DFT results

Q: What does r2SCAN+rVV10 give for Fm-3m Al(110) on C2/m GaTe(20-1) (remark: this method failed a lab check: work of separation)?
A: The work of separation (WoS) is 0.302 J/m2.